Computed values

r2SCAN meta-GGA gives GeN8SiSn2Zn4 (No. 1) (-1% biaxial strain parallel to (001)) a mh* (harmonic average over directions) of 0.510 m_0.
DFT (PBEsol) gives HfO8Sn3 (No. 3) an εs of 14.6.
PBE+D3(BJ) gives CO5Sb2 (No. 44) (P = 3 GPa) an electron effective mass m* of 0.58 m_0.
SevenNet-0 (machine-learned potential) predicts that Nb7Pt6 (R-3m) (remark: without LO-TO splitting) has an ω_max(Γ) of 250 1/cm.
PBE+U gives CoEuSn3 (No. 65) a largest single-site spin moment (m_max) of 6.730 μ_B.
DFT (PBEsol) gives TaNb2C3 (P-3m1) a c-axis resistivity–mean free path product of 7.927 10⁻¹⁶ Ω m².
DFT (PBEsol) gives a freestanding sheet of NbS2 (remark: without LO-TO splitting) an ω_max(Γ) of 405 1/cm.
WC gives a freestanding sheet of MoSe3TeTi (remark: doubtful) a work function φ of 4.64 eV.
HSE06 hybrid DFT gives Lu2GaScO6 (P4/mmm) (at 10 GPa) a calculated minimum direct band gap of 4.198 eV.
DFT (PBEsol) predicts that Ge2BiSbTe5 (Cm) has a lattice constant a of 13.44 Å, a lattice parameter b of 6.041 Å, a cell length c of 9.470 Å, a density of 6.748 g cm⁻³, a mean distance to the closest neighbouring atom of 2.852 Å and a β (conventional cell) of 134.5 degrees.
DFT (PBEsol) predicts that CoNi (P4/mmm) (+0.75% biaxial strain in the (001) plane) has a lattice constant a of 2.462 Å, a cell length c of 10.32 Å, a density of 9.369 g cm⁻³, a mean distance to the closest neighbouring atom of 2.444 Å, a minimum distance from Ni to its nearest neighbors of 2.445 Å and a maximum distance from Ni to its first-shell neighbors of 2.462 Å.
PET-OMat-S (machine-learned potential) gives MoO4Ta (No. 113) (remark: doubtful: it relaxed to a cell whose proportions differ from the given one's by over 8%) a mean atomic volume of 12.4 Å3/atom.
SevenNet-0 (machine-learned potential) gives AlLa2O6Ru (No. 87) (+0.5% biaxial strain parallel to (001)) a mean atomic volume of 12.0 Å3/atom.
PET-OMat-S (machine-learned potential) gives C2GaV (No. 156) an isotropic shear modulus μ (Hill approximation) of 51.76 GPa, a Young's modulus E in the Hill approximation of 139.8 GPa, an elastic stiffness c11 of 255.7 GPa, an elastic stiffness c12 of 142.4 GPa, an elastic stiffness c13 of 98.77 GPa and an elastic stiffness c33 of 222.4 GPa.
DFT (PBE) gives MoSi4C5 (P3m1) (+0.8% uniaxial strain along [11-20]) a calculated bandgap energy of 0.00 eV.
HSE06@PBE predicts that GeN8Si2Sn3 (No. 6) has a calculated minimum direct band gap of 2.300 eV.